At the HSE level, Lu2PuO6 in Immm shows a computed E_gap of 1.75 eV.